Computed values

When AlInS3 [P6_3/mmc] (at 6 GPa) is calculated with PET-OMat-S (machine-learned potential), the atomic volume is 19.7 Å³ per atom.